DFT results

Compound & System & Functional & Remark & Ionization energy [eV] \\
\hline
SnCdO$_{2}$ & freestanding sheet & DFT (PBE) & doubtful & 3.67 \\